Computed values

With r²SCAN, we obtain for palladium hopping between interstitial positions in dititanium nitride in No. 136 a magnetic moment of Pd in the lowest-energy state of 0 μB, a ΔV_rel (ground state) of 14.6 Å^3, a closest Pd-Ti contact in the lowest-energy structure of 2.31 Å and a closest Pd-N contact in the lowest-energy structure of 2.65 Å.
With r²SCAN, we obtain for vacancy-mediated migration of palladium in hafnium(IV) carbide in No. 225 (occupying the C lattice site, associated with a missing C atom) a magnetic moment of Pd in the lowest-energy state of 0 μB, a ΔV_rel (ground state) of 15.4 Å^3, a closest Pd-Hf contact in the lowest-energy structure of 2.48 Å and a closest Pd-C contact in the lowest-energy structure of 3.22 Å.